Simulation summary

When F at a substitutional site (site 2 of 3) in open-framework Si (Si24) (1 out of 36) is calculated with HSE06 (remark: doubtful: it includes the strain energy of another functional's geometry), the substitution energy is -0.68 eV.
We ran HSE03 on the (11-20) surface of NaN3 (R-3m) (10.9 Å film) and found that its ionization potential is 6.02 eV.
When tetragonal Ga2InAlAs4 (P-42m) is calculated with PET-MAD-S 1.6 (machine-learned potential), the highest zone-centre vibration of the computed cell is 342.5 cm⁻¹ and the energy of mixing from AlGa3As4 and AlIn3As4 in the P-43m structure is 13.77 meV/atom.
We ran r²SCAN on a neutral native Au interstitial in tetragonal AuPt3Ca2Ge4 (P-4m2) (calculated in a cell of 30 atoms) and found that its density of states within about 0.4 eV of the Fermi level is 0.386 states/eV per atom.
When the (100) surface of Ta3Al2 (P4/mbm) (17.3 Å film) is calculated with HISS+SOC, the density of states within about 0.2 eV of the Fermi level is 0.347 states/eV per atom.
We ran HSE06 on a neutral In monovacancy (next to 2 As and 2 Sb) in orthorhombic Al3In3As4Sb2 (C222) (calculated in a cell of 24 atoms) and found that its theoretical widest gap near the Fermi level is 0.754 eV and its theoretical gap between filled and empty levels is 0.000 eV.
When neutral antisite Te on the Pb sublattice in orthorhombic CdPb2Te3 (Immm) (calculated in a cell of 30 atoms) is calculated with AM05, the theoretical gap between filled and empty levels is 0.000 eV.
When the (100) facet of Rh2O3(II)-type Fe2O3 (d_slab = 3.4 Å) is calculated with r²SCAN, the work function is 5.53 eV. In the lab, Fe2O3 (R-3c) shows a work function of 3.82 eV (Richardson constant A = 1.16e-2 A/cm2/K2, thermionic emission).
When orthorhombic PdLaGe2 (Cmcm) is calculated with r²SCAN, the theoretical band gap is 0.00 eV.
We ran r²SCAN on orthorhombic Cu3PdLa3 (Imm2) and found that its density of states within about 0.4 eV of the Fermi level is 0.791 states/eV per atom.
When a sheet of WTe2 (P-6m2) (1 layer) is calculated with r²SCAN, the electron affinity is 3.66 eV.
We ran WC on As-site Ge (site 1 of 2) in tetragonal AgBa8As5 (I-4) (doped with 20% germanium) (remark: doubtful: differences from other cells or methods may come from unequal k-meshes, smearings or other settings) and found that its largest spin moment on one atom is 0.710 μB.
We ran LDA on a (100) slab of Sc5GeS5 (roughly 11 angstroms thick, using the ordered phase's crystallographic axes, outermost scandium atoms replaced by indium) and found that its density of states within about 0.2 eV of the Fermi level is 0.141 states/eV per atom.
We ran SG4 on the neutral N interstitial in rhombohedral SnMo3Nb3Ge (R3) (vs. pure elements, 32 atoms/cell) (remark: doubtful: it includes the strain energy of another functional's geometry) and found that its defect formation energy is 0.34 eV.
When a neutral Te monovacancy (next to 2 Hf and 1 Zr) in monoclinic ZrHfSe3Te (Pm) (calculated in a cell of 24 atoms) is calculated with SCAN+rVV10 (remark: doubtful: the moment doesn't fit the electron count, so bands are partly filled on this k-mesh), the net spin moment of the cell is 1.646 μB and the largest spin moment on one atom is 0.347 μB.
We ran GAM on the (10-10) facet of rhombohedral ZnRh2Sr (R-3m) (d_slab = 7.6 Å) (remark: doubtful: it includes the strain energy of another functional's geometry) and found that its surface energy is 0.97 J/m².
When the (110) surface of MnFeGa (I4mm) (5.5 Å film) is calculated with PBEsol (remark: doubtful: the cells may be in different spin or electronic states, so their differences needn't come from the stated change), the surface energy is 2.37 J/m².
We ran HSE06 on a (101) slab of ZnAg4Ca5 (parent-cubic {510} orientation, thickness of about 7 Å, with replacement of the outermost silver by lithium) and found that its density of states within about 0.2 eV of the Fermi level is 0.611 states/eV per atom.
We ran r²SCAN on Y substituting for La in LaAuS2 (Pbcm) (1 in 8) and found that its lattice constant a is 6.319 Å, its lattice constant b is 7.341 Å, its lattice constant c is 7.853 Å, its mean distance from the doped site to its 11 nearest neighbours is 3.145 Å and its change in volume per atom is -1.225 %.
When the (100) facet of tetragonal Cd4MgO5 (I-4) (d_slab = 15.7 Å) is calculated with HSE03, the ionization potential is 6.18 eV.
We ran MS-B86bl on orthorhombic InMg2PN4 (Pmn21) (remark: doubtful) and found that its hole mass (harmonic mean over directions) is 1.672 m_e.
When rhombohedral CsICl6 (R-3m) is calculated with WC (remark: doubtful), the mean electron mass is 0.98 electron masses.
We ran HSE06+D3(BJ) on a free-standing 2D crystal of tetragonal Nb3Se2 (I4/mmm) (1 monolayer) (remark: doubtful) and found that its work function is 3.98 eV.
We ran LDA on a neutral Ag vacancy (site 1 of 2) in Au12Ag3Zn (P4/mmm) (32-atom cell) and found that its density of states within about 0.4 eV of the Fermi level is 0.283 states/eV per atom.
When the (11-20) facet of trigonal PbGaIO6 (P312) (d_slab = 10.3 Å) is calculated with PBEsol, the ionization potential is 7.17 eV.
When monoclinic Cd2MgSTe2 (Cm) is calculated with HSE06, the theoretical widest gap near the Fermi level is 1.870 eV and the theoretical gap between filled and empty levels is 1.870 eV.
When a free-standing 2D crystal of orthorhombic Sn2Se3Te (Pmn21) (1 monolayer) is calculated with HSE12s, the theoretical band gap is 0.53 eV.
We ran optB88-vdW on Mg-site In in monoclinic CuMgCa (P21/c) (1 out of 8) (remark: doubtful: it includes the strain energy of another functional's geometry) and found that its substitution energy is -0.52 eV.
We ran r2SCAN+D3(BJ) on Li2Y2IBr7 (Cm) and found that its hole mass (harmonic mean over directions) is 1.043 m_e and its energy of mixing from LiYI4 and LiYBr4 in the P2/m structure is 3.981 meV/atom.
When a neutral Te vacancy in Ga2TeSe (P-6m2) (32-atom cell, from the pure elements) is calculated with r2SCAN+D4 (remark: doubtful: it includes the strain energy of another functional's geometry), the defect formation energy is 2.75 eV.
When the (0001) surface of AgSnCl3 (R-3) (12.0 Å film) is calculated with r²SCAN, the surface energy is 0.02 J/m².
When a neutral Br monovacancy (next to 1 In and 5 K) in tetragonal InK3Br4 (I4/mmm) (vs. pure elements, 32 atoms/cell) is calculated with LDA (remark: doubtful: it includes the strain energy of another functional's geometry), the defect formation energy is 4.52 eV.